{"compound": "Cs3Sr2USe6", "space_group": "C2/m, monoclinic", "method": "r2SCAN+rVV10 shifted to the HSE06 gap", "refractive index extrapolated to infinite wavelength": 2.18, "optical permittivity ε_opt": 4.75, "n at 589 nm": 2.34, "optical anisotropy Δn in the long-wavelength limit": 0.033, "birefringence at a wavelength of 589 nm": 0.060, "energy at which direct absorption first reaches 1 per micrometre [eV]": 2.65}
{"compound": "V5RhPd4", "space_group": "P4/mmm, tetragonal", "method": "r2SCAN", "bulk resistivity times mean free path along the axis where the product is largest [×10⁻¹⁶ Ω m²]": 18.4}
{"compound": "MnIrPdAl", "space_group": "I-4m2, tetragonal", "method": "r2SCAN", "N(EF) including spin-orbit coupling [per eV per atom]": 0.14}
{"compound": "SrIrSn2", "space_group": "P21/m, monoclinic", "method": "r2SCAN", "ΔHf [eV per atom]": -0.60}
{"compound": "RbLiRuF6", "space_group": "P312", "method": "r2SCAN", "site-resolved magnetic moment (Ru) [μ_B]": 1.20, "site-resolved magnetic moment (F) [μ_B]": 0.06}
{"compound": "TlAgSeCl6", "space_group": "P312, trigonal", "method": "r2SCAN+rVV10", "electric field gradient Vzz at Tl [×10²¹ V/m²]": -2.45, "Tl quadrupolar asymmetry parameter ηQ": 0.00, "electric field gradient Vzz at Ag [×10²¹ V/m²]": 2.31, "Ag quadrupolar asymmetry parameter ηQ": 0.00, "electric field gradient Vzz at Se [×10²¹ V/m²]": 0.34, "Se quadrupolar asymmetry parameter ηQ": 0.00}
{"compound": "KNa2SnF8", "space_group": "P2/m", "method": "r2SCAN shifted to the HSE06 gap", "n (λ = 589 nm, E at 15° to c)": 1.34, "refractive index for 589 nm light polarised parallel to the b-axis": 1.35, "refractive index at 589 nm in a direction 16° from the a axis": 1.49}
{"compound": "KNa4CuO2S", "space_group": "P4/mmm, tetragonal", "method": "r2SCAN shifted to the HSE06 gap", "refractive index extrapolated to infinite wavelength": 1.75, "optical permittivity ε_opt": 3.06, "n at 589 nm": 1.81, "optical anisotropy Δn in the long-wavelength limit": 0.041, "birefringence at a wavelength of 589 nm": 0.038, "Vd": 17}
{"compound": "La2NiPt4Sn3", "space_group": "P-4m2, tetragonal", "method": "r2SCAN", "platinum 5d occupation number per atom": 9.1, "centroid of the occupied Pt 5d PDOS (EF = 0) [eV]": -3.46, "tin 5s occupation number per atom": 1.4, "centroid of the occupied Sn 5s PDOS (EF = 0) [eV]": -8.06, "tin 5p occupation number per atom": 2.8, "centroid of the occupied Sn 5p PDOS (EF = 0) [eV]": -3.43}
{"compound": "MgHf2In3", "space_group": "Cmmm, orthorhombic", "method": "r2SCAN", "C11 [GPa]": 153, "C12 [GPa]": 56.8, "C13 [GPa]": 73.0, "C22 [GPa]": 162, "C23 [GPa]": 50.1, "C33 [GPa]": 137}
{"compound": "BaCoZn2Ga", "space_group": "P4/mmm, tetragonal", "method": "r2SCAN", "mean interband ε″ (800–2500 nm)": 13}
{"compound": "Pd6Sb2As", "space_group": "P-62m, hexagonal", "system": "121Sb Mössbauer spectrum", "method": "r2SCAN", "δIS (Sb, rel. to InSb) [mm/s]": 0.60, "e²qQ for Sb [mm/s]": -7.16, "electric field gradient Vzz at Sb [×10²¹ V/m²]": 16.3, "Sb quadrupolar asymmetry parameter ηQ": 0.00}
{"compound": "La2NBr2F", "space_group": "Ibam, orthorhombic", "method": "r2SCAN shifted to the HSE06 gap", "na(589 nm)": 2.15, "refractive index for 589 nm light polarised parallel to the b-axis": 2.17, "refractive index along the c axis at 589 nm": 2.22}
{"compound": "Sc2HfFe9", "space_group": "R-3m, rhombohedral", "method": "r2SCAN", "saturation magnetic polarisation Js [T]": 1.27, "Fermi-level spin polarization [%]": -34}
{"compound": "GeIrTe", "space_group": "P21, monoclinic", "method": "r2SCAN shifted to the HSE06 gap", "n (λ = 589 nm, E at 15° to c)": 4.87, "refractive index for 589 nm light polarised parallel to the b-axis": 5.06, "refractive index at 589 nm in a direction 39° from the a axis": 5.08}
{"compound": "Y4NiSe3", "space_group": "Cmmm", "method": "HSE06", "max. abs. magnetic moment per Ni atom (within atomic spheres) [μ_B]": 0.14, "max. abs. magnetic moment per Y atom (within atomic spheres) [μ_B]": 0.11}